First-principles data

Calculations on the gas-phase reaction TaCl4(NEt2) → TaCl3(NEt2) + Cl with CCSD(T)//PBE0-D3(BJ) yield a bond dissociation enthalpy, ΔH_298 of 362.9 kJ mol⁻¹.
Calculations on an O atom (bonded to 2 In and 1 Zn; 3.95 Å from the defect) at interstitial H (charge -1; as a hydroxyl; nearest metals Ga at 2.4 Å, Zn at 2.7 Å, In at 2.7 Å, In at 2.9 Å and Ga at 2.9 Å) in InGaZnO4 (amorphous, low density, 4.75 g/cm³) with r²SCAN (remark: such values missed their lab check; a learned potential made the glass; it may ionize in a larger cell; metals trap two of the electrons, and in HSE06 such forms are almost never as stable as charge +1) yield a ¹⁷O C_Q of 4.58 MHz and an EFG tensor asymmetry of 0.88.
Calculations on SiO2 in P3121, trigonal (α-quartz, uniaxial compression along [10-10], all other stress components relaxed) with GGA-PBEsol yield a σ_true (compression positive) at compressive strain ε = 22.9% of 24.2 GPa, a σ_true (compression positive) at compressive strain ε = 24% of 23.5 GPa and a σ_true (compression positive) at compressive strain ε = 26% of 19.7 GPa.
Calculations on the C–H activation step C5H6(a) → C5H5(a) + H(a) on ruthenium (0001) with r2SCAN+rVV10//rev-vdW-DF2 (remark: the same calculation in rev-vdW-DF2 missed its lab check) yield an intrinsic activation energy of the surface step, from the adsorbed reactant of 0.29 eV and an E_TS − E(gas-phase reactant) of -2.44 eV.
With r²SCAN, we obtain for interstitial W in W5Si3 in I4/mcm (remark: this method missed its lab check on diffusion in compounds; its lowest form is W on Si's site plus Si interstitial; a lower path may exist) an E_TS for migration along [001], with the unreconstructed defect as the energy zero of 1.66 eV.
Calculations on the splitting of Mo(PF3)6* into Mo(PF3)5* and PF3* on the tetragonal MoSi2(112) surface with silicon as the outermost layer with harmonic transition-state theory on optB88-vdW//rev-vdW-DF2 (remark: the same calculation in rev-vdW-DF2 missed its lab check on barriers) yield a log10 of the rate constant of the forward reaction in s⁻¹ at 200 °C of 0.0, a log10 of the rate constant of the forward reaction in s⁻¹ at 300 °C of 2.2, a log10 of the rate constant of the forward reaction in s⁻¹ at 400 °C of 3.9, a log10 of the reverse reaction rate per site in s⁻¹ at unit coverages and 300 °C of 0.6 and a log10 γ at 300 °C, γ = reaction probability per gas-surface collision of -10.1.
With HSE, we obtain for the point defect C_O in MgO (charge +2, spin 1, about C2v symmetry, nucleus: Mg with 6 O at 2.02 to 2.38 Å, 3.18 Å from the atom with the most spin, mean of 2 alike) (remark: this charge is never the stable one; the isotropic part lacks core polarization) a ²⁵Mg isotropic hyperfine coupling constant of -0.78 MHz and an axial component b of the ²⁵Mg hyperfine tensor (A_∥ = A_iso + 2b) of -0.20 MHz.
Calculations on a pair of neutral Cl and Cu atoms in vacuum (zero of energy at infinitely separated atoms, lowest electronic state obtained) with scalar-relativistic MP2 (remark: not checked against measurements) yield a two-body interaction energy at 1.8 Å separation of -3.460 eV.
With harmonic transition-state theory on optB88-vdW//rev-vdW-DF2, we obtain for the dissociation of adsorbed (CH3)2NNH2 into adsorbed CH3N(CH2)NH2 and H on CH2CHCHCH2-precovered Mo(110) (1.8 CH2CHCHCH2 per nm²) (slab area 1.12 × 10⁻¹⁴ cm² per cell) (remark: the same calculation in rev-vdW-DF2 missed its lab check on clean surfaces' barriers; any barrier to entering the layer is left out; may be too fast, as any rise to the separated fragments isn't counted) a log10(reaction probability per collision from the gas) at 300 °C, site blocking by the layer ignored of 0.0.
With BEEF-vdW on rescaled rev-vdW-DF2 geometries, we obtain for Cl in place of one Ta atom 2.2 Å below the Ta(110) surface (Cl relaxes off the site) (remark: the same calculation in rev-vdW-DF2 missed its lab check on pure metals) a formation energy of substitutional Cl on the Ta site relative to HCl(g) − 1/2 H2(g) and Ta(s) of 2.91 eV and an energy of segregation from the corresponding site 4.6 Å deep to this site (negative if favorable) of 0.26 eV.
With PBE0-D3(BJ)//ωB97X-D3(BJ), we obtain for the gas-phase dissociation InMe(NCO) → In(NCO) + CH3 (remark: not checked against measurements) a BDE at 0 K of 0.67 eV.
Calculations on the gas-phase ion-pair process e⁻ + Rh(CO)(NO) → Rh(CO)⁺ + NO⁻ + e⁻ with PBE0-D3(BJ)//ωB97X-D3(BJ) (remark: not checked against measurements) yield a thermodynamic threshold energy at 0 K of 9.89 eV.
With GGA-PBEsol, we obtain for Ti in fcc Cu (at the Σ7 (321)[-111] STGB) (solute coverage of 1.05 nm⁻²) (remark: the same calculation in r2SCAN missed its lab check) a segregation energy at the most stable site, relative to the most stable site in bulk Cu (negative = bound) of -0.58 eV.
Calculations on a pair of neutral Cs and Re atoms in vacuum (lowest-energy state found, zero impact parameter, as a function of c.m. collision energy) with scalar-relativistic MP2 (remark: not checked against measurements; lacks spin-orbit coupling, which matters here; less sure, as one determinant describes the pair poorly) yield an internuclear separation at closest approach for E = 1 eV of 2.617 Å, an internuclear separation at closest approach for E = 3 eV of 2.158 Å and an internuclear separation at closest approach for E = 10 eV of 1.833 Å.
Calculations on gaseous AuCl2⁺ (triplet, cation of: gold dichloride) with r2SCAN-D4//ωB97X-D3(BJ) (remark: the singlet is spin-contaminated, so the true gap is probably about twice this; a ground state's spin is unsure) yield a singlet–triplet electronic energy gap (E_S − E_T) of 0.23 eV.
With LDA + Kubo-Greenwood on PBEsol geometries, we obtain for random substitution of titanium by silicon in Ti5Si3 in P63/mcm, hexagonal (6.2 defects per 100 lattice sites, i.e. 10% of the Ti sublattice, static lattice, directionally averaged) (remark: not checked against measurements; may be somewhat high, as the method gives the perfect crystal a resistivity too; the host has few or slow carriers, so it may be off severalfold) a residual resistivity ρ_0 of 178 micro-ohm cm and a specific residual resistivity of the defects ρ_0/c of 28 μΩ cm per % of sites.